Simulation summary

At the r2SCAN+rVV10 with independent particles and r2SCAN+rVV10's gap, where absorption reaches 1 per μm level, As$_{2}$K$_{4}$Zn in R-3m (remark: by direct transitions alone, 0.74 eV above the indirect gap) shows a photon energy at which the absorption coefficient reaches 1 μm⁻¹ of 1.85 eV. At the r2SCAN with independent particles and HSE06's gap, where absorption reaches 1 per μm level, ClSSc in Pmmn (remark: 0.30 eV above the gap) shows a photon energy at which the absorption coefficient reaches 1 μm⁻¹ of 3.44 eV. At the r2SCAN+rVV10 with independent particles and HSE06's gap, where absorption reaches 1 per μm level, sulvanite-type Cu$_{3}$TaTe$_{4}$ (gap: HSE06, wavelength: 1550, thickness: 500) (remark: by direct transitions alone, 0.55 eV above the indirect gap) shows a photon energy at which the absorption coefficient reaches 1 μm⁻¹ of 2.28 eV. At the r2SCAN+rVV10 with independent particles and HSE06's gap, where absorption reaches 1 per μm level, Na$_{4}$Se$_{4}$Ti in Pnma shows a photon energy at which the absorption coefficient reaches 1 μm⁻¹ of 3.20 eV. According to r2SCAN with independent particles and r2SCAN's gap, where absorption reaches 1 per μm, LiNa$_{2}$Sb in P6$_{3}$/mmc has a photon energy at which the absorption coefficient reaches 1 μm⁻¹ of 1.39 eV. According to r2SCAN+rVV10 with independent particles and HSE06's gap, where absorption reaches 1 per μm, LiBaAs in P-6m2 has a photon energy at which the absorption coefficient reaches 1 μm⁻¹ of 1.24 eV. According to r2SCAN+rVV10 with independent particles and HSE06's gap, where absorption reaches 1 per μm, Cl$_{12}$HgInY$_{3}$ in Cm (remark: 1.98 eV above the gap) has a photon energy at which the absorption coefficient reaches 1 μm⁻¹ of 3.05 eV. According to an independent-particle absorption spectrum (r2SCAN+D4, shifted to HSE06's gap), Cl$_{2}$O$_{5}$W$_{2}$ in Fmm2 (remark: by direct transitions alone, 0.18 eV above the indirect gap) has a photon energy at which the absorption coefficient reaches 1 μm⁻¹ of 3.38 eV. According to r2SCAN+rVV10 with independent particles and HSE06's gap, where absorption reaches 1 per μm, AlSb in F-43m (remark: by direct transitions alone, 0.61 eV above the indirect gap) has a photon energy at which the absorption coefficient reaches 1 μm⁻¹ of 2.37 eV. According to r2SCAN+rVV10 with independent particles and HSE06's gap, where absorption reaches 1 per μm, SbTeI in P3m1 has a photon energy at which the absorption coefficient reaches 1 μm⁻¹ of 1.26 eV. At the r2SCAN+rVV10 with independent particles and r2SCAN+rVV10's gap, where absorption reaches 1 per μm level, CsPdPtSe$_{3}$ in C2/m (gap: own, wavelength: 589, thickness: 500) shows a photon energy at which the absorption coefficient reaches 1 μm⁻¹ of 1.36 eV. At the r2SCAN with independent particles and HSE06's gap, where absorption reaches 1 per μm level, CdCs$_{2}$Se$_{4}$Ti in C2/c (remark: 0.30 eV above the gap) shows a photon energy at which the absorption coefficient reaches 1 μm⁻¹ of 2.63 eV.